Calculated properties

Formula, Functional, Remark, Base-10 logarithm of an upper limit to the limiting high-pressure rate constant k_∞ in cm³ molecule⁻¹ s⁻¹ at 100 °C, Base-10 logarithm of an upper limit to the limiting high-pressure rate constant k_∞ in cm³ molecule⁻¹ s⁻¹ at 200 °C, Base-10 logarithm of an upper limit to the limiting high-pressure rate constant k_∞ in cm³ molecule⁻¹ s⁻¹ at 300 °C, Base-10 logarithm of an upper limit to the limiting high-pressure rate constant k_∞ in cm³ molecule⁻¹ s⁻¹ at 400 °C
gas-phase ligand-exchange reaction WBr5 + AlCl3 → WBr4Cl + AlBrCl2, collision-limit rate theory on r2SCAN-D4//ωB97X-D3(BJ), "not checked against measurements; no saddle was found, and the real rate may be far lower; strong spin-orbit coupling is left out", -9.8, -9.8, -9.7, -9.7